Calculated properties

Task: estimate the hybrid DFT (HSE06) result for an Al vacancy paired with Ga replacing Al (VAl–GaAl) in wurtzite AlN (P6₃mc) (charge -1, spin 1, about C1 symmetry, nucleus: Al with 4 N at 1.87 to 1.90 Å, 1.87 Å from the atom with the most spin) (remark: the isotropic part lacks core polarization).
Answer: ²⁷Al isotropic hyperfine coupling constant -14.2 MHz and ²⁷Al anisotropic hyperfine constant b (A∥ = a + 2b) 0.55 MHz

Q: What does PBE0-D4//rev-vdW-DF2 give for the sublimation In2(C4H7O3)2(Me)4(s) → In2(C4H7O3)2(Me)4(g) (C4H7O3 has SMILES COC(=O)C(C)[O-]) (molecular crystal, space group P1, 1 formula unit per primitive cell) (remark: the same calculation in rev-vdW-DF2 missed its lab check on differences between like compounds)?
A: The sublimation energy excluding zero-point and thermal contributions is 108.4 kJ mol⁻¹, the sublimation enthalpy ΔH_sub at 298 K is 103.8 kJ mol⁻¹ and the DFT-D4 dispersion term in the electronic sublimation energy is 120.1 kJ mol⁻¹.

Task: estimate the RPBE//r²SCAN+rVV10 result for the reaction C5H5* → C5H4* + H* (ligand's decomposition on a metal; following CpH → C5H5* + H) on bare Cu(111) (0.88 nm² cell).
Answer: ΔE‡ 1.94 eV and barrier for the reverse reaction 0.73 eV

Task: estimate the PBEsol on r²SCAN geometries result for Cd replacing Au (CdAu) in AuAl₂ (Fm-3m) (remark: not checked against measurements).
Answer: Cd impurity formation energy, referenced to bulk Cd and bulk Au 2.12 eV

Q: What does rev-vdW-DF2//r²SCAN+rVV10 give for the etch step *InF + HF(g) → *InF-F + H (on 1 O) (HF splitting its H-F bond) on fluorinated bixbyite In₂O₃(111) at a bridging F coverage of 3.4 nm⁻² (at a site with one In that starts bonded to O at 2.15, O at 2.16, O at 2.20, O at 2.25, O at 2.27 and F at 2.28 Å, 1.78 nm² cell) (remark: not checked against measurements)?
A: The adsorption energy ΔE_ads of the unreacted species (more negative = more strongly bound) is -0.94 eV and the reaction energy from separated reactants to product is -0.91 eV.

Q: What does HSE06 ΔSCF on r²SCAN+rVV10 geometries give for a C atom (bonded to 3 H and N; C-N 1.49 Å) of intact adsorbed Hf(NEtMe)4 on amorphous SiO₂ bearing 4.1 fluorine atoms per square nanometer (coverage 0.69 per nm²) (remark: not checked against measurements; one small patch, and a learned potential made the glass; the surface is metastable, as it has a lower form)?
A: The carbon 1s core-electron binding-energy shift relative to C bonded to 3 H and N in gaseous Hf(NEtMe)4, averaged over 4 such atoms is 0.78 eV.

Task: estimate the HSE06 on r²SCAN geometries result for an O atom (bonded to 3 In and 1 Zn; 3.40 Å from the defect) at an O vacancy with one H 4.0 Å away (charge -1; as H on metal; the missing O was bonded to 2 In and 2 Zn; the metals nearest to the vacant site are Ga at 1.6 Å, In at 1.6 Å, Zn at 2.1 Å, Ga at 3.2 Å and Zn at 3.4 Å) in a-InGaZnO (In:Ga:Zn = 3:1:1) (remark: such values missed their lab check; a learned potential made the glass; it may ionize in a larger cell; metals trap two of the electrons, and in HSE06 such forms are almost never as stable as charge +1).
Answer: nuclear quadrupole coupling constant C_Q of ¹⁷O -1.89 MHz

Task: estimate the rev-vdW-DF2 result for gaseous Ru(hfac)3 (from the crystal with space group P21/c, 4 formula units per primitive cell, hypothetical packing copied from the Cr analogue).
Answer: total dipole moment 0.16 D and average Ru-O bond distance 1.993 Å

Task: estimate the HSE06 on r²SCAN geometries result for a Zn atom (bonded to 4 O at 1.95 to 1.99 Å) in amorphous In-Zn-O with In:Zn = 1:5 (defect-free, quenched sample 3) (remark: such values missed their lab check; a learned potential made the glass).
Answer: ⁶⁷Zn quadrupolar coupling constant C_Q 19.5 MHz

Task: estimate the optB86b-vdW on r²SCAN geometries result for Ta diffusion via vacancies in Mo₂C (Pbcn) (on Mo's site, paired with a vacancy of Mo, axes a < c < b) (remark: not checked against measurements; activation energies built on it missed their lab check).
Answer: migration barrier E_m (∥ [100]) 2.61 eV, upper bound on the barrier to 3D long-range migration, E_m 2.75 eV and highest transition-state energy among the impurity hops, referenced to the ground-state impurity–vacancy complex 2.38 eV

Task: estimate the B3LYP-D4/C-PCM with no outer waters result for [FeCl₃(OH)(H₂O)]⁻ in aqueous solution (trigonal bipyramidal, sextet).
Answer: shortest Fe–Cl bond length 2.293 Å, maximum bond length r_max(Fe–Cl) 2.317 Å, bond distance between iron and the hydroxyl oxygen 1.867 Å and Fe–O(water) bond distance 2.377 Å

Q: What does CCSD(T)//ωB97X-D3(BJ) give for the gas-phase dissociation AuMe(PMe3) → AuMe + PMe3 (remark: not checked against measurements)?
A: The ΔE_diss(0 K) is 1.97 eV.

Q: What does HSE06 on r²SCAN geometries give for an O atom (bonded to 3 In and 1 Zn; 2.38 Å from the defect) at an O vacancy (charge 0; the missing O was bonded to 2 In, 1 Ga and 1 Zn; nearest metals In at 1.7 Å, Ga at 1.8 Å, In at 2.7 Å, Zn at 2.7 Å and Ga at 3.6 Å) in amorphous In-Ga-Zn oxide (In:Ga:Zn = 3:1:2) (remark: such values missed their lab check; a learned potential made the glass; the sign means little, as η is near 1)?
A: The nuclear quadrupole coupling constant C_Q of ¹⁷O is -1.35 MHz.

Q: What does RPBE//r²SCAN+rVV10 give for the etch step (*N)(*O)2Si(NH2) + HF(g) + HF(g) → (*O)2SiF(NH2) + *NH + HF(g) (HF breaking the Si-N back bond, with a second HF as the proton's relay) on amorphous Si₂N₂O surface with 1.7 NH₂/nm², 3.4 OH/nm² and 3.4 NH/nm² (at the Si that starts bonded to O at 1.63, O at 1.64, N at 1.71 and N at 1.72 Å, whose 1.72 Å bond breaks, 1.18 nm² cell) (remark: r2SCAN+rVV10 missed its lab check on barriers; a higher saddle may lie on the way; its edge-sharing tetrahedra may be unusually reactive; one patch of a glass that a learned potential made; one site of one small amorphous model; the saddle covers only part of the step; the surface is metastable, as it has a lower form)?
A: The reaction barrier measured from the adsorbed initial state is 1.00 eV, the TS energy relative to isolated reactants is -0.02 eV, the reverse energy barrier ΔE‡ relative to an intermediate is 0.42 eV and the overall barrier height (greatest energy of any state above any preceding one, desorption steps included) is 1.00 eV.

Task: estimate the LC-ωPBE-D3(BJ)/SMD//B3LYP-D4 with no outer waters and a literature proton hydration energy result for the [WF₅(OH)]/[WF₅(OH)]⁻ couple in aqueous solution (remark: the same calculation in ωB97M-V/SMD missed its lab check; the method's mean absolute error on like measurements is 0.44 V).
Answer: standard electrode potential relative to the standard hydrogen electrode (SHE) 0.57 V

Q: What does harmonic transition-state theory on RPBE//rev-vdW-DF2 give for the reaction Co(acac)2* → Co(CH3C(O)CHC(CH2)O)(acac)* + H* on Co/Si-terminated CoSi(100) precovered with 6.4 Cl per nm² (1.56 nm² cell, acac: acetylacetonate) (remark: may be too fast, as any rise to the separated fragments isn't counted; the reactant is unbound in this method, so this means little)?
A: The decadic logarithm of the forward rate coefficient in s⁻¹ at 200 °C is -16.0, the decadic logarithm of the forward rate coefficient in s⁻¹ at 300 °C is -11.2 and the decadic logarithm of the forward rate coefficient in s⁻¹ at 400 °C is -7.8.

Q: What does DD-PBE0 give for interstitial oxygen in amorphous indium gallium zinc oxide (In:Ga:Zn = 10:1:1) (at a site where it rests at charge 0 as a peroxide ion, with O bonded to In at 2.17 Å, In at 2.21 Å, and O bonded to In at 2.16 Å, In at 2.24 Å) (remark: a learned potential made the glass; not checked against measurements, and a related check on crystals missed; a single hole may be bound too weakly; one site in one model; includes a lasting rearrangement of the glass)?
A: The effective correlation energy U is -1.15 eV.

Task: estimate the r²SCAN on HSE06 geometries result for Y replacing Al paired with Y replacing Al (YAl–YAl) in α-Al₂O₃ (charge -1, spin 1/2, about C1 symmetry, nucleus: Y with 7 O at 2.08 to 3.05 Å, part of the defect and with the most spin) (remark: hardly checked against measurements for such a metal; the orbital term is left out, and may be large; the isotropic part lacks core polarization).
Answer: ⁸⁹Y isotropic hyperfine coupling constant -74.0 MHz and anisotropic ⁸⁹Y hyperfine parameter b (A∥ = a + 2b) -7.15 MHz

Q: What does DFT (r2SCAN) give for rock-salt AlN co-doped with 25 at.% Be and 25 at.% Zr (cation basis) (stress-free, one quasi-random Al24Be12Zr12N48 cell) (remark: not checked against measurements)?
A: The lattice parameter a is 4.250 Å.

Task: estimate the ωB97M-V//r²SCAN+rVV10 result for the reaction Ca(py)* + 2 F* → Ca vacancy + CaF2(py)(g) (py = pyridine) at a top Ca atom (originally bonded to 7 F) on CaF2(111) (1.52 nm² cell) (remark: not checked against measurements).
Answer: energy to desorb the etch product 6.22 eV

Task: estimate the binary-encounter-Bethe (BEB) theory on Hartree-Fock orbitals with an ωB97M-V threshold result for gaseous CoCp(C2Me2) (name: (2-butyne)(cyclopentadienyl)cobalt) (remark: not checked against measurements; its ionization threshold is unsure; a ground state's spin is unsure).
Answer: total electron-impact ionization cross section at 50 eV 21.6 Å², total electron-impact ionization cross section at 70 eV 23.0 Å², total electron-impact ionization cross section at 100 eV 22.6 Å², total electron-impact ionization cross section at 200 eV 18.4 Å², total electron-impact ionization cross section at 500 eV 11.1 Å² and total electron-impact ionization cross section at 1000 eV 6.81 Å²

Task: estimate the r²SCAN+rVV10 result for a free-standing (101) slab of polar orthorhombic (Pca21) ZrO₂ with 8 cation layers (polar axis c, with 1 × (3 O replaced by 2 N) on each face per 37 Å² cell, faces named by its polarization as cut) (remark: not checked against measurements; the film left that phase as it relaxed, and what it became depends on the search).
Answer: effective co-ordination number of cation layer 4, counting inwards from the face with positive bound polarisation charge 5.9 and effective co-ordination number of cation layer 5, counting inwards from the face with positive bound polarisation charge 5.9

Q: What does DFT (LDA) give for an antiparallel-oriented AlS-on-HfS₂ heterobilayer (GaSe-type AlS), AbC-BaaB (sites lettered from the bottom, anions in capitals, strained to a common lattice) (remark: not checked against measurements)?
A: The computed bandgap is 0.8 eV.

Q: What does hybrid DFT (HSE06) give for interstitial carbon near the interface between nitrided SiO₂ and 4H-SiC(11-20) (7.3 Å into the 4H-SiC from interface 2, bonded to 1 C + 2 Si at charge +2, bonded to 1 C + 3 Si at charge -2) (remark: one site in one model; this method missed its lab check)?
A: The ε_vert(+1 → 0) − E_VBM of 4H-SiC is 2.06 eV, the E_rel (q: +1 → 0, after the vertical transition) is 0.53 eV, the ε_vert(0 → +1) − E_VBM of 4H-SiC is 1.04 eV, the E_rel (q: 0 → +1, after the vertical transition) is 0.49 eV and the offset ΔQ of the potential energy minima in the configuration coordinate diagram, +1/0 is 1.1 amu^½ Å.

Task: estimate the HSE06 ΔSCF on r²SCAN+rVV10 geometries result for a C atom (in C2H4; bonded to 2 H and C, and to Si of the surface) of reacted C2H4 (turned into C3H7 (with CH3 from the slab, on Si)) on Si(111) with CH₃ chemisorbed on all top-layer Si atoms, one per atom (coverage 0.87 per nm²) (remark: not checked against measurements; other products may be lower).
Answer: ΔE_B(C 1s) relative to C coordinated by 2 H and one C in C₂H₄ gas -2.81 eV

Task: estimate the hybrid DFT (HSE06) result for an interstitial H defect in the near-interface region of a HfO₂/SiO₂/Si₀.₇₅Ge₀.₂₅(001) stack with the Si₀.₇₅Ge₀.₂₅ strained to match Si (0.6 Å into the amorphous SiO2 from interface 4, the lower (001) face of Si0.75Ge0.25 against SiO2, bonded to 2 Si at charge +1, bonded to 1 Si at charge -1) (remark: one site in one model; this method missed its lab check).
Answer: E_rel (q: 0 → -1, after the vertical transition) 0.36 eV, vertical CTL from q = -1 to q = 0 with respect to the Si₀.₇₅Ge₀.₂₅ VBM 0.30 eV, E_rel (q: -1 → 0, after the vertical transition) 0.28 eV and offset ΔQ of the potential energy minima in the configuration coordinate diagram, 0/-1 4.0 amu^½ Å

Q: What does TASK on r²SCAN+rVV10 geometries give for a shorted capacitor of tetragonal (P4mm) PbZr0.5Ti0.5O3 (001) between Ir(001) electrodes (17 cation planes thick, ending in PbO, ordered alloy, fcc Ir strained to fit the film, abrupt single-domain model) (remark: the same calculation in r2SCAN+rVV10 missed its lab check; includes any change in the interface's bonding)?
A: The n-type SBH difference between polarization states (away from minus toward the electrode) is -0.08 eV.

Task: estimate the DFT (r2SCAN) result for a near-interface O vacancy with N incorporated in an amorphous Al₂O₃/bixbyite In₂O₃(001) stack (0.1 Å into the amorphous Al2O3 from interface 1) (remark: one site in one model; includes a wider rearrangement of the stack; the defect moves or rebonds away from this site; not checked against measurements).
Answer: energy released on binding a free N atom, with the defect in charge state +1 both before and after 3.33 eV

Q: What does r²SCAN+rVV10 give for the O interstitial near the amorphous Al₂O₃/monolayer MoS₂ interface (2.1 Å into the amorphous Al2O3 from interface 1, bonded to 1 Al + 1 O at charge +2, bonded to 2 Al + 1 H at charge -2) (remark: one site in one model; one charge is only metastable; the glass itself may hold the carrier; its depth differs with its charge; the same calculation in HSE06 missed its lab check)?
A: The (+1/0) charge transition level above the VBM of monolayer MoS₂ is -0.45 eV.

Q: What does r²SCAN+rVV10 on rescaled r²SCAN geometries give for Cl diffusing interstitially in NbB₂ (P6/mmm) (remark: not checked against measurements; the real crystal is probably full of vacancies, unlike this ideal one; the small cell strains the interstitial, raising its energy; the small cell strains the saddle, raising its energy)?
A: The 3D migration energy barrier E_m without zero-point correction is 0.81 eV and the activation energy for three-dimensional migration including r2SCAN zero-point energy is 0.79 eV.

Task: estimate the DFT (r2SCAN) result for Sn replacing Ga paired with In replacing Ga (SnGa–InGa) in wurtzite GaN (charge +1, atom: Sn with 4 N at 2.04 to 2.05 Å, part of the defect).
Answer: net Bader charge on Sn in the ground state 2.00 e

Q: What does r²SCAN+rVV10 give for the band of the C-C stretch of CH2 bonded to C and Ru (mixed with the C-C stretch of CH3 bonded to C; the lower in wavenumber of 2 such; one mode per cell) at the reacting site after the step Ru(dmbd)(CO)3 → Ru(dmbd)(CO)2* + CO (dmbd = 2,3-dimethylbutadiene) on NH₂/NH-terminated β-Si₃N₄(0001) (6.0 NH₂ nm⁻², 6.0 NH nm⁻²) (1.5 nm² cell) (remark: the product may have lower forms)?
A: The average length of the stretching bonds is 1.445 Å, the interatomic force constant along the bond axis, from the Cartesian Hessian is 26.1 eV/Å² and the weight of the assigned motion in the band is 52 %.